According to DFT (r2SCAN), Mn3Ni9Ga3Al (P4/mmm) has an incompressibility of 174 GPa.

According to r2SCAN+D4, Al2Te4O11 (P1) has an incompressibility of 25 GPa.

At the DFT (r2SCAN) level, Pt2SrO4 (I41/a) shows an incompressibility of 110 GPa.

At the r2SCAN+rVV10 level, In2Ge2Te (R-3m) shows an incompressibility of 43 GPa.

According to r2SCAN+rVV10, Zr3AlC (Pm-3m) has an incompressibility of 144 GPa.

According to DFT (r2SCAN), TaRb3O4 (Pnma) has an incompressibility of 28 GPa.

According to r2SCAN+rVV10, ordered Mg0.125Cd0.875Te (F-43m) has an incompressibility of 42 GPa.

At the r2SCAN+rVV10 level, Sc6Ga3O2 (I4/mmm) shows an incompressibility of 96 GPa.

According to DFT (r2SCAN), ordered RhGa0.5Al0.5 (Fm-3m) has an incompressibility of 216 GPa.

At the DFT (PBEsol) level, Ag3Ca4Li (Pmm2) shows an incompressibility of 33 GPa.

According to DFT (r2SCAN), Ru5RhCa24O36 (P-3) has an incompressibility of 120 GPa.

At the r2SCAN+rVV10 level, (NH4)2C4O6N8·2H2O (P-1) shows an incompressibility of 23 GPa.